Formula; Space group; System; Theory; Result; observed
orthorhombic RbKAuAs (rubidium potassium gold arsenide); Pbcm; -; r2SCAN+rVV10; "density 5.45 g/cm³; energy above competing phases 2 meV/atom; cohesive energy 2.75 eV/atom"; -
SiO2; I4/mcm; -; r2SCAN+rVV10; "density 2.70 g/cm³; energy above competing phases 445 meV/atom; cohesive energy 6.12 eV/atom"; "SiO2 (amorphous, silica glass): cohesive energy = 6.42 eV per atom (mean atomisation enthalpy); SiO2 (hexagonal): density = 2650 kg/m³, or 2.65 g/cm³ (298 K)"
tetragonal lead(IV) fluoride; I4/mmm; -; DFT (PBE); "density 5.49 g/cm³; energy above competing phases -138 meV/atom; cohesive energy 3.35 eV/atom"; density = 6.7 g/cm³ (293 K), cohesive energy = 3.02 eV per atom (heats of formation)
ScCoBi; F-43m; -; r2SCAN meta-GGA; "density 8.52 g/cm³; cohesive energy 4.02 eV/atom; states at Fermi level 0.86 per eV per atom"; -
thiospinel CuTi2S4; Fd-3m; -; r2SCAN+rVV10; "density 3.88 g/cm³; energy above competing phases -35 meV/atom; cohesive energy 5.13 eV/atom; states at Fermi level 0.46 per eV per atom"; -
orthorhombic CeOs2B2 (cerium osmium boride); Fddd; spin-paired calculation; r2SCAN meta-GGA; "density 12.14 g/cm³; cohesive energy 7.05 eV/atom; states at Fermi level 0.61 per eV per atom"; -
rhombohedral GdYSeS; R3m; -; r2SCAN meta-GGA; "density 6.47 g/cm³; energy above competing phases -6 meV/atom; cohesive energy 5.56 eV/atom; states at Fermi level 0.35 per eV per atom"; -
CaFe2GeO6; C2; -; r2SCAN+U; density 4.46 g/cm³; -
orthorhombic sodium cerate; Cmmm; spin-paired calculation; r2SCAN meta-GGA; "density 4.38 g/cm³; cohesive energy 5.10 eV/atom"; -
BeB4; Pnnm; -; DFT (PBE); "density 2.50 g/cm³; cohesive energy 5.62 eV/atom; states at Fermi level 0.13 per eV per atom"; BeB4 (tetragonal): density = 2.57 g/cm³ (300 K, pycnometric)
orthorhombic Cs3LiSi5 (cesium lithium silicide); Imm2; spin-paired calculation; r2SCAN meta-GGA; "density 2.79 g/cm³; cohesive energy 3.06 eV/atom"; -
monoclinic TlCuCrF6 (thallium copper chromium fluoride); C2/c; -; r2SCAN+rVV10; "density 5.51 g/cm³; energy above competing phases 21 meV/atom; cohesive energy 4.18 eV/atom"; -
Cu13Ti5Se16; I-42m; -; r2SCAN+rVV10; "density 5.46 g/cm³; energy above competing phases 48 meV/atom; cohesive energy 4.21 eV/atom; states at Fermi level 0.06 per eV per atom"; -
hexagonal Ti-Sn compound Ti5Sn3; P63/mcm; -; r2SCAN meta-GGA; "density 6.51 g/cm³; energy above competing phases -6 meV/atom; cohesive energy 4.54 eV/atom; states at Fermi level 0.67 per eV per atom"; -
SrRuSbO6; P312; -; r2SCAN meta-GGA; "density 5.27 g/cm³; cohesive energy 4.93 eV/atom"; -
CrVO4-type iron orthovanadate; -; -; r2SCAN meta-GGA; "density 3.99 g/cm³; cohesive energy 5.60 eV/atom"; FeVO4 (P-1): density = 3.68 g/cm³
triclinic BPH3F5; P1; -; r2SCAN+D4; density 2.14 g/cm³; -
orthorhombic zirconium(II) chloride; Pnma; -; DFT (PBE); "density 3.42 g/cm³; energy above competing phases 33 meV/atom; cohesive energy 4.70 eV/atom"; -
cubic Li2AlSi (lithium aluminum silicide); F-43m; -; DFT (PBE); "density 1.89 g/cm³; energy above competing phases 161 meV/atom; cohesive energy 2.87 eV/atom; states at Fermi level 0.59 per eV per atom"; -
tetragonal LaAuSb2 (lanthanum gold antimonide); P4/nmm; -; r2SCAN meta-GGA; "density 9.07 g/cm³; energy above competing phases 39 meV/atom; cohesive energy 3.98 eV/atom; states at Fermi level 0.24 per eV per atom"; -
monoclinic Ba(OH)2·H2O; Cm; -; r2SCAN+rVV10; "density 3.70 g/cm³; energy above competing phases 46 meV/atom; cohesive energy 4.13 eV/atom"; Ba(OH)2(H2O) (phase not stated): density = 3.743 g/cm³ (298 K)
monoclinic RbLi(NO3)2; Cm; -; r2SCAN meta-GGA; "density 2.57 g/cm³; energy above competing phases 35 meV/atom"; -
Ir3Sn7; Im-3m; -; DFT (PBE); "density 10.86 g/cm³; energy above competing phases 3 meV/atom; cohesive energy 4.66 eV/atom; states at Fermi level 0.21 per eV per atom"; -
triclinic Sr2CrN3 (strontium chromium nitride); P-1; -; DFT (PBE); "density 4.71 g/cm³; energy above competing phases -31 meV/atom; cohesive energy 4.79 eV/atom"; -
WReNi2Ir2; P21/m; -; r2SCAN meta-GGA; "density 18.20 g/cm³; cohesive energy 6.69 eV/atom; states at Fermi level 0.61 per eV per atom"; -
monoclinic Li3B2Cl9; C2; -; r2SCAN+rVV10; "density 2.04 g/cm³; energy above competing phases 80 meV/atom; cohesive energy 3.59 eV/atom"; -
triclinic C4H2S4; P1; -; rev-vdW-DF2; "density 1.95 g/cm³; energy above competing phases 260 meV/atom"; -
GdCoSi3; Pm-3m; -; r2SCAN meta-GGA; "density 5.74 g/cm³; energy above competing phases 681 meV/atom; cohesive energy 4.48 eV/atom; states at Fermi level 0.72 per eV per atom"; -
orthorhombic La-Pt-Ga compound LaPtGa4; Cmcm; spin-paired calculation; r2SCAN meta-GGA; "density 8.76 g/cm³; cohesive energy 4.24 eV/atom; states at Fermi level 0.28 per eV per atom"; -
orthorhombic K-Pd-Bi compound K2PdBi2; Cmmm; -; r2SCAN meta-GGA; "density 5.98 g/cm³; energy above competing phases 104 meV/atom; cohesive energy 2.44 eV/atom; states at Fermi level 0.48 per eV per atom"; -
tetragonal Sr2ScPaO6 (strontium scandium protactinium oxide); I4/m; -; r2SCAN meta-GGA; "density 6.22 g/cm³; energy above competing phases -59 meV/atom; cohesive energy 6.73 eV/atom"; -
Li3WO3F3; I4/mmm; -; r2SCAN+rVV10; "density 5.37 g/cm³; energy above competing phases 51 meV/atom; cohesive energy 5.25 eV/atom"; -